First-principles data

We ran r²SCAN on InGaAl2O6 (C2/c) and found that its mean atomic volume is 11.6 Å^3/atom.